Sc2Ir3Al9 in #15 by r2SCAN meta-GGA → formation energy per atom -0.90 eV per atom
CaAu2Bi in #225 by r2SCAN meta-GGA → Ca 3d projected DOS at the Fermi level (states/eV per Ca atom) 0.34, Au 5d projected DOS at the Fermi level (states/eV per Au atom) 0.090, Bi 6s projected DOS at the Fermi level (states/eV per Bi atom) 0.051, Bi 6p projected DOS at the Fermi level (states/eV per Bi atom) 0.74